Zn6TeS5 (P31m, #157) by HSE06 → enthalpy of formation -0.9 eV per atom
Cs2PbCl2Br2 (I4/mmm, #139) by MS-PBEl (remark: doubtful: it includes the strain energy of another functional's geometry) → enthalpy of formation -1.6 eV per atom
Ta4Nb5 (I4/mmm, #139) by MACE-MPA-0 (machine-learned potential) → enthalpy of formation 0.0 eV per atom
Nb2Co3Al (P63/mmc, #194) by MACE-MPA-0 (machine-learned potential) → enthalpy of formation -0.3 eV per atom
BaNi2Si (R-3m, #166) by r²SCAN → enthalpy of formation -0.4 eV per atom
NiCuS4 (C2/c) by r²SCAN (remark: doubtful: it includes the strain energy of another functional's geometry) → enthalpy of formation -0.2 eV per atom
SnPt2O6 (C2/m, #12), two-dimensional (2D) nanosheet, 1L nanosheet by PBEsol (remark: doubtful: it includes the strain energy of another functional's geometry) → enthalpy of formation -0.8 eV per atom
changchengite (IrBiS) by r²SCAN → enthalpy of formation -0.4 eV per atom